First-principles data

Ta at the (10-13)[1-210] symmetric tilt grain boundary in hcp Ru, one solute atom per 0.67 nm² by DFT (r2SCAN) (remark: this method missed its lab check) → segregation energy from a substitutional site in bulk Ru (negative if bound) (most stable site) -0.58 eV